Computed values

r2SCAN gives a C(O)-Nb(Hf) pair in m-HfO2 (q = -1, 4-fold coordinated O site, host O–Hf bond lengths 2.14–2.25 Å) (remark: such values missed their lab check, which had only other elements; the frozen core may make Hf's shifts 10 to 20% too large) an initial-state Hf 4f core-level binding energy shift relative to the pristine crystal for an atom 2.6 Å from the defect center of -0.59 eV, an initial-state Hf 4f core-level binding energy shift relative to the pristine crystal for an atom 2.7 Å from the defect center of -0.55 eV and an initial-state Hf 4f core-level binding energy shift relative to the pristine crystal for an atom 3.0 Å from the defect center of -0.46 eV.